compound	symmetry	system	theory	result
AlBAs2	R3m	-	HSE06	calculated smallest valence-to-conduction band gap at the same k-point 1.211 eV
ordered Hf0.5Zr0.5O2	P2_1/m	neutral hafnium on the zirconium site (Hf_Zr), 24-atom supercell, elemental reference states	PBEsol	formation energy -0.07 eV
HgSO4(100) surface	Pmn2_1	slab thickness = 16.4 Å	PBEsol	surface energy 0.32 J/m2
Y2ScInN4	I-4m2	indium-site tin (Sn_In), substituted fraction x = 1/4	PBEsol	lattice parameter a 4.741 angstrom; c 9.370 angstrom; avg. dopant–NN distance (6 neighbors) 2.321 angstrom; change in average atomic volume -0.025 %